{"compound": "AlTaO4", "space_group": "C2/c", "system": "(010) surface, 15.0 Å slab", "method": "RPBE", "theoretical energy band gap [eV]": 3.13}
{"compound": "Mo3Al3SiGe2", "space_group": "C2", "method": "WC", "electronic density of states near the Fermi level (within about 0.4 eV) [states/eV per atom]": 0.467}
{"compound": "Ga2NAs", "space_group": "P3m1", "system": "(11-20) surface, 3.6 Å slab", "method": "r2SCAN", "theoretical energy band gap [eV]": 2.37}
{"compound": "Ti2CrWC4", "space_group": "R-3m", "method": "PBEsol", "remark": "doubtful: the cell and its end members may not have kept one structure", "mixing enthalpy with respect to R-3m TiCrC2 and R-3m TiWC2 [meV/atom]": 9.469}
{"compound": "HfTiGe2Si2", "space_group": "C2", "method": "PBEsol", "shortest interatomic distance d_min [Å]": 2.601}
{"compound": "Sb2Se2Te", "space_group": "R3m", "system": "sheet, 1 layer", "method": "SevenNet-0+D3(BJ) (machine-learned potential)", "cleaving energy [J m⁻²]": 0.41}
{"compound": "ZrO2", "space_group": "P42/nmc", "system": "(100) surface, 5.4 Å film", "measured": "ZrO2 (tetragonal, P42/nmc): mean surface energy = 0.9 J/m² (nanostructure, surface enthalpy, nanocrystalline samples, area from XRD crystallite size, oxide melt solution calorimetry)", "method": "r2SCAN", "remark": "doubtful: it includes the strain energy of another functional's geometry", "surface energy [J m⁻²]": 1.88}
{"compound": "hexagonal PtSn", "system": "(11-20) surface, 8.2 Å slab", "method": "r2SCAN", "work function φ [eV]": 4.67}
{"compound": "PbGeCSi", "space_group": "R3m", "system": "neutral point defect V_C, 28-atom supercell, referenced to the pure elements", "method": "LDA", "remark": "doubtful: it includes the strain energy of another functional's geometry", "formation energy E_f [eV]": -1.22}
{"compound": "C54 TiSi2", "system": "(001) surface, 8.6 Å slab", "measured": "TiSi2 (Fddd): work function = 3.95 eV", "method": "PBEsol", "work function φ [eV]": 3.74}
{"compound": "ScIn3C3", "space_group": "P-6m2", "method": "r2SCAN", "average volume per atom [Å³ per atom]": 17.9}
{"compound": "Sr2Sb2BiP", "space_group": "Imma", "method": "PBEsol", "average volume per atom [Å³ per atom]": 31.6}
{"compound": "Ni2AuAlSb2", "space_group": "R3m", "method": "PBEsol", "E_f [eV per atom]": -0.26}
{"compound": "Na3Cl2I", "space_group": "P-3m1", "system": "Se substituting for I, under +2.4% of biaxial strain in the (0001) plane (on the ordered crystal's own axes), 1 in 4", "method": "PW91", "largest on-site spin moment [Bohr magnetons]": 0.715}
{"compound": "AlAg", "space_group": "P4/mmm", "method": "PBE", "ρ [g/cm3]": 6.586, "mean nearest-neighbour distance [Å]": 2.875, "Al–neighbour distance averaged over the 12 closest atoms [Å]": 2.887, "Ag–neighbour distance averaged over the 12 closest atoms [Å]": 2.887}
{"compound": "Pt4GeSi3", "space_group": "Pm", "method": "PBE", "lattice parameter a [Å]": 5.712, "b lattice parameter [Å]": 3.649, "c [Å]": 6.048, "ρ [g/cm3]": 12.35, "mean nearest-neighbour distance [Å]": 2.447, "conventional unit-cell parameter β [deg]": 90.20}